HSE06 on r2SCAN geometries predicts that an extra Ir atom in amorphous Nb2O5 (mean over cells' lowest sites) (remark: not checked against measurements; a learned potential made the glass; a charge between them is left out, as it didn't stay on the guest) has a trap level E_t − E_v (+/-) of 3.51 eV.
r2SCAN with HSE06 band edges + a hydrogenic model with r2SCAN's band mass gives interstitial K in wurtzite InN (P63mc) (remark: an unsure finite-size correction; a lower state may be missing; this method missed its lab check) a trap level E_t − E_v (+/0) of 0.67 eV and a trap depth E_c − E_t (+/0) of 0.01 eV.
HISS gives O-site N complexed with O-site N in m-HfO2 (O sites with 3 Hf ligands, mean bond length 2.08 Å, and 3 Hf ligands, mean bond length 2.08 Å, net spin moment 0 μB when the charge is 0 and 1 μB when it is -1, metastable geometry at charge -1) (remark: it has rearranged away from the named sites; one charge is never the lowest (negative U); this method missed its lab check) a trap level E_t − E_v (0/-) of 5.67 eV and a trap depth E_c − E_t (0/-) of 0.91 eV.
DFT-r2SCAN gives C-site N complexed with C-site O in 4H-SiC (h-site C next to h-site C, N↑ − N↓ equivalent to 1 μB with defect charge +2 and 0 μB with defect charge +1, not the ground-state form but a metastable one at charge +1) (remark: the pair isn't bound at some charges; this method missed its lab check) a trap level E_t − E_v (2+/+) of 1.45 eV and a trap depth E_c − E_t (2+/+) of 1.15 eV.
DFT-HSE06 predicts that Ir on Ge's site in diamond-cubic Ge (Fd-3m) (in its lowest form at each charge) has a trap level E_t − E_v (+/0) of 0.35 eV, a pressure derivative of the (+1/0) level position above the valence-band maximum of -1 meV/GPa and a pressure coefficient of E_C − ε(+1/0) of 51 meV/GPa.
DFT-HSE06 predicts that Ga-site Mg complexed with a Ga-site vacancy in GaN (total magnetization (μB): 3 for q = -1, 2 for q = -2) (remark: the spin is unsure; the pair isn't bound at some charges) has a trap level E_t − E_v (-/2-) of 1.67 eV and a trap depth E_c − E_t (-/2-) of 1.54 eV.
DFT-HSE06 gives Pd on Zn's site in MgZn7Se8 (F-43m) (an ordered alloy, on the 4b site with 4 Se neighbours at a mean 2.47 Å) (remark: less sure for a partly filled d or f shell; the host's gap may be too narrow) a trap level E_t − E_v (+/0) of 0.39 eV, a trap depth E_c − E_t (+/0) of 2.11 eV, a trap level E_t − E_v (0/-) of 1.31 eV and a trap depth E_c − E_t (0/-) of 1.19 eV.
HSEsol gives Mg-site Sc complexed with a Mg-site vacancy in MgO (lowest-energy structure taken separately for each charge) (remark: not checked against measurements) a trap level E_t − E_v (0/-) of 0.69 eV, a pressure derivative of the (0/-1) level position above the valence-band maximum of 5 meV/GPa and a pressure coefficient of E_C − ε(0/-1) of 59 meV/GPa.